Simulation summary

crystal & symmetry & system & theory & remark & electron effective mass m* [m_e] \\
\hline
hexagonal GeO$_{2}$ & - & - & PBEsol & - & 0.40 \\
Hf2ZrGeSi2N8 & C2 & - & PBE & - & 0.65 \\
Rb$_{3}$CsAs$_{4}$O$_{8}$ & #6 & - & PBEsol & doubtful & 2.57 \\
SnSSe & #8 & nanosheet, 1-layer & PBE+D3(BJ) & doubtful & 0.35 \\
As$_{2}$S$_{3}$ & #2 & nanosheet, 1-layer & LDA & doubtful & 1.47 \\
BiSbSe2Te & R3m & sheet, 1 layer & PBEsol & - & 0.10 \\
Pb$_{8}$SeS$_{7}$ & - & nanosheet & r2SCAN & - & 0.17 \\
Ba4Si3GeO12 & P1 & - & PBEsol & - & 0.47 \\